DFT results

| crystal | space group | functional | result |
|---|---|---|---|
| YVN2 | P63/mmc | HSE06 hybrid DFT | maximum magnitude of the atomic-sphere moment μ(V) 1.25 Bohr magnetons |
| Zr2Zn3Ga3 | Pmmm | r2SCAN meta-GGA | avg. Im ε_inter for λ from 800 to 2500 nm 11 |
| Pd7GaP2Te2 | I4/mmm | r2SCAN meta-GGA | volume per atom 18.1 Å^3/atom |
| Y6RhIr5 | Cmmm | r2SCAN meta-GGA | net spin moment 0.00 Bohr magnetons per atom |